DFT results

Boltzmann equation in PBEsol run on GdLuO2(O2) in Cm, temperature: 300 finished: mean relative phonon linewidth at 300 K (BTE, PBEsol) = 1.47 %, κC/(κP + κC) at T = 300 K (PBEsol phonon BTE) = 1.09 %